Simulation summary

formula & space group & theory & remark & calculated band-gap energy [eV] \\
\hline
Rb3DyY2Se6 & C2/m & r2SCAN+rVV10 & 4f levels left out & 2.26 \\
NaCd$_2$Zn$_2$P$_3$ & R$\bar{3}$m, no. 166 & HSE06 & - & 1.06 \\